- NbCr in Pm-3m, neutral Cr-on-Nb antisite, 32-atom cell: r2SCAN-L density of states N(E) averaged over approximately E<sub>F</sub> ± 0.4 eV 1.048 states/eV per atom
- RuRh<sub>6</sub>Pd in P4/mmm, neutral V<sub>Rh</sub> defect (next to 2 Pd, 8 Rh and 2 Ru), 32-atom cell: DFT-r2SCAN avg. 1NN radial relaxation around the defect (+ outward, − inward) -0.029 Å, maximum host-atom displacement 0.081 Å
- ZrCo2P2 in I4/mmm, (100) surface, 5.5 Å film: DFT-r2SCAN (remark: doubtful: it includes the strain energy of another functional's geometry) γ<sub>surf</sub> 2.12 J/m²
- Zr<sub>2</sub>TaRh in P4/mmm: PET-OMAD-S (machine-learned potential) (remark: without LO-TO splitting) ω<sub>max</sub>(Γ) 205 cm-1
- Fe5Ga3 in Cmmm, neutral H interstitial, 32-atom cell, Fe-rich: DFT-PBEsol defect formation enthalpy ΔH<sub>f</sub> 0.10 eV
- Fe5Ga in C2/m: r2SCAN+SOC total magnetic moment per atom 2.09 μB per atom
- In<sub>3</sub>Al<sub>3</sub>PAs<sub>5</sub> in Pm, Si<sub>Al</sub> defect (next to 3 As and 1 P), 1 in 6: DFT-r2SCAN (remark: doubtful) total magnetization of the cell 0.407 μ_B, max. atomic spin moment m<sub>s</sub> 0.082 μ_B
- (100) Sr<sub>2</sub>NbO<sub>4</sub> surface in I4/mmm, 10.0 Å film: DFT-r2SCAN nearest-neighbor distance averaged over all atoms 2.134 Å, film thickness (nucleus to nucleus) 8.071 Å, minimum atomic pair distance r<sub>min</sub> 1.974 Å
- Cs<sub>2</sub>SrCdCl<sub>6</sub> in Fm-3m, neutral Sr<sub>i</sub> defect, 30-atom cell: r2SCAN+D4 total magnetization of the cell 0.000 μ_B, max. atomic spin moment m<sub>s</sub> 0.378 μ_B
- TiV<sub>2</sub>Mn in Immm, neutral vanadium antisite on the manganese site, 36-atom cell, from the pure elements: PET-OMat-S (machine-learned potential) defect formation enthalpy ΔH<sub>f</sub> 1.01 eV
- La<sub>2</sub>Pd<sub>4</sub>ZnAl<sub>3</sub> in C222: SCAN+rVV10 density of states N(E) averaged over approximately E<sub>F</sub> ± 0.4 eV 0.648 states/eV per atom
- L12 MnNi3 in Pm-3m, (311) surface, 6.3 Å film: DFT-r2SCAN γ<sub>surf</sub> 2.54 J/m²
- Cu<sub>5</sub>Pt<sub>3</sub>Ni<sub>6</sub> in Cm: EAM (force field) mean atomic volume 11.8 Å3/atom
- Sc<sub>3</sub>Se<sub>2</sub>S<sub>2</sub> in C2/m: PET-OMAD-S (machine-learned potential) mean atomic volume 20.4 Å3/atom
- Ba<sub>2</sub>Ir<sub>2</sub>BSn<sub>2</sub> in C2/m, Pb<sub>Sn</sub> defect, 1 in 8: DFT-r2SCAN cell parameter a 12.46 Å, lattice parameter b 4.619 Å, c-axis length 8.162 Å, average of the 3 shortest interatomic distances from the doping site 2.740 Å, relative change in mean atomic volume 0.318 %
- MgCd3S2Te2 in Cm: DFT (LDA) mean atomic volume 28.0 Å3/atom
- (100) TiAl<sub>2</sub> surface in Pmmn, 6.2 Å film: TM workfunction 3.73 eV
- (100) Sc<sub>4</sub>Ru<sub>3</sub>Fe surface in I4/mmm, 4.5 Å film: DFT-PBEsol total magnetic moment per atom 0.39 μB per atom
- ZrMn<sub>6</sub>Ge<sub>6</sub> in P6/mmm, Ga<sub>Ge</sub> defect (site 2 of 3), 5.56% Ga: PBEsol+DMFT largest persistent d-electron local moment in the paramagnet 1.697 μ_B, largest equal-time local magnetic moment of any d shell 2.481 μ_B
- (100) Pb<sub>2</sub>SSe surface in Fmmm, 10.6 Å film: BEEF-vdW E<sub>vac</sub> − E<sub>CBM</sub> 4.48 eV
- Fe<sub>2</sub>Ni<sub>5</sub> in R-3m, Au<sub>Ni</sub> defect (next to 12 Ni), 20% Au: DFT-PBEsol cell parameter a 2.581 Å, c-axis length 43.10 Å, average of the 12 shortest interatomic distances from the doping site 2.653 Å, relative change in mean atomic volume 11.90 %
- Pd<sub>6</sub>HfGe<sub>4</sub> in P-6m2: DFT-PBEsol E<sub>f</sub> -0.58 eV/atom
- Pb<sub>8</sub>S<sub>4</sub>TeSe<sub>3</sub>, nanosheet: DFT-PBEsol (remark: doubtful) E<sub>vac</sub> − E<sub>CBM</sub> 3.11 eV
- Na<sub>2</sub>TeF<sub>6</sub> in P312: WC average electron effective mass 1.92 mₑ
- NiPd<sub>2</sub>Cd<sub>4</sub> in I4/mmm: DFT-PBEsol density of states N(E) averaged over approximately E<sub>F</sub> ± 0.4 eV 0.384 states/eV per atom
- CrFeCo<sub>2</sub> in C2/m: PET-OMat-S (machine-learned potential) G<sub>H</sub> 111.8 GPa, Young's modulus (Voigt–Reuss–Hill average) 208.5 GPa, max. Γ phonon freq. (computed cell) 290.3 cm-1, mixing energy relative to CrCo and FeCo in the Pmma structure -9.269 meV atom⁻¹, polycrystalline Poisson's ratio ν (Hill average) -0.068, longitudinal sound velocity v<sub>l</sub> (polycrystalline) 4.956 km s⁻¹
- MnZn<sub>2</sub>WO<sub>6</sub> in R3, neutral F<sub>i</sub> defect, 40-atom cell, from the pure elements: DFT-r2SCAN (remark: not the ground state) defect formation enthalpy ΔH<sub>f</sub> -1.30 eV
- (110) TiVAl<sub>2</sub> surface in P4/mmm, 7.7 Å film: DFT-PBEsol workfunction 4.19 eV
- CsLiTlBi in R3m, Sb substituting for Bi, 1 in 8: MACE-MPA-0 (machine-learned potential) substitution energy E<sub>sub</sub> -0.16 eV
- ZrTi<sub>3</sub>Te<sub>8</sub>, neutral V<sub>Ti</sub> defect in a sheet, 36-atom cell, from the pure elements: DFT-PBEsol (remark: doubtful) defect formation enthalpy ΔH<sub>f</sub> 3.91 eV
- TiAl<sub>3</sub> in I4/mmm, Mg<sub>Ti</sub> defect (site 1 of 2), 12.5% Mg: DFT-r2SCAN cell parameter a 3.865 Å, c-axis length 33.81 Å, average of the 12 shortest interatomic distances from the doping site 2.842 Å, relative change in mean atomic volume 1.230 %
- Ag<sub>5</sub>Sn in Cmmm: vdW-DF2 (remark: doubtful: it relaxed to a cell whose proportions differ from the given one's by over 8%) density of states N(E) averaged over approximately E<sub>F</sub> ± 0.2 eV 0.360 states/eV per atom